Simulation summary

Formula  Symmetry  Theory  Result
PbO  #62  r²SCAN+rVV10  bulk/shear modulus ratio 2.75; longitudinal sound velocity 2.03 km/s; vt 1.00 km/s; vm 1.13 km/s; Debye temperature 126 K; amorphous limit of the lattice thermal conductivity 0.32 W/m·K
PbPa2Se6  #162  r²SCAN+rVV10  lead electric field gradient (Vzz) -0.81 ×10²¹ V/m²; electric field gradient asymmetry η at the lead nucleus 0.00; protactinium electric field gradient (Vzz) 7.22 ×10²¹ V/m²; electric field gradient asymmetry η at the protactinium nucleus 0.00; selenium electric field gradient (Vzz) 6.43 ×10²¹ V/m²; electric field gradient asymmetry η at the selenium nucleus 0.48